DFT results

α-quartz SiO2 (space group P3221), Sn on Si's site, charge -1, spin 1/2, about C1 symmetry
functional: DD-PBE0 on HSE06 geometries
remark: a lower, rearranged state exists
total spin population on the O atoms: 0.53 electrons
total spin population on the Si atoms: 0.01 electrons
total spin population on the Sn atoms: 0.46 electrons